When the gas-phase reaction Ru(C2H5)Cp(CO)2 + Si(NH2)(OSiH3)3 → Ru(NHSi(OSiH3)3)Cp(CO)2 + C2H6 (second reactant: a molecular model of an amino group on oxide; surface modeled: silicon oxynitride) is calculated with PBE0-D3(BJ)//ωB97X-D3(BJ) (remark: not checked against measurements), the enthalpy of the singlet transition state for step 3 of 3 relative to the separated reactants at 298 K is 26.9 kJ mol⁻¹. We ran r²SCAN-D4//ωB97X-D3(BJ) on gas-phase ligand exchange between Ta(CH3O)5 and AlCl3 to form Ta(CH3O)4Cl and Al(CH3O)Cl2 (remark: not checked against measurements) and found that its enthalpy of the singlet transition state for step 1 of 2 relative to the separated reactants at 298 K is -160.6 kJ mol⁻¹. We ran r²SCAN-D4//ωB97X-D3(BJ) (ωB97X-V for some structures) on the gas-phase oxygen transfer Ru(cymene) + N2O → RuO(cymene) + N2 (cymene: p-cymene) (remark: the same calculation in ωB97M-V missed its lab check on activation energies; a far lower saddle may exist) and found that its H(TS) − H(separated reactants) at 298 K for triplet step 2 of 2 is -110.3 kJ mol⁻¹. When the gas-phase allyl/hydride exchange between CpMo(CO)2(C3H5) and GeH4, forming CpMo(CO)2H and GeH3CH2CHCH2 is calculated with ωB97M-V//ωB97X-D3(BJ) (remark: not checked against measurements), the enthalpy of the singlet transition state for step 2 of 2 relative to the separated reactants at 298 K is 158.7 kJ mol⁻¹. We ran CCSD(T)//ωB97X-D3(BJ) on gas-phase ligand exchange between Ti(CH3)Cl3 and AlH(CH3)2 to form TiHCl3 and Al(CH3)3 (remark: not checked against measurements; its basis overbinds saddles with such heavy atoms, so the barrier is probably too low) and found that its enthalpy of the singlet transition state for step 1 of 2 relative to the separated reactants at 298 K is -8.4 kJ mol⁻¹. When the gas-phase reaction RuCp2 + Si(OH)(OSiH3)3 → RuCp(OH) + Si(OSiH3)3(cyclo[CHCHCHCHCH]) (second reactant: a molecular model of a lone silanol; surface modeled: silica) is calculated with r²SCAN-D4//ωB97X-D3(BJ) (remark: not checked against measurements; another of the model's groups binds in the highest saddle, which may lie too low), the enthalpy of the singlet transition state for step 2 of 2 relative to the separated reactants at 298 K is 251.3 kJ mol⁻¹. When the gas-phase ligand exchange SiH2I2 + Al(N(CH3)2)3 → SiHI2N(CH3)2 + AlH(N(CH3)2)2 is calculated with PW6B95-D3(BJ)//ωB97X-D3(BJ) (remark: not checked against measurements; the saddle lies below the separated products; part of the path wasn't followed, so the barrier may be higher; a far lower saddle may exist), the ΔH‡(298 K) from separated reactants on the singlet surface is -13.3 kJ mol⁻¹. We ran PW6B95-D3(BJ)//ωB97X-D3(BJ) on the gas-phase ligand exchange MoO2(acac)2 + AlCl3 → MoO2(acac)Cl + Al(acac)Cl2 (acac: acetylacetonate) (remark: not checked against measurements; part of the path wasn't followed, so the barrier may be higher) and found that its ΔH‡(298 K) from separated reactants on the singlet surface is -99.3 kJ mol⁻¹.